Computed values

Within HSE06@PBE, rhombohedral HfSnO4 (R-3m, no. 166) (external pressure of 20 GPa) is found to have a calculated minimum direct band gap of 4.818 eV.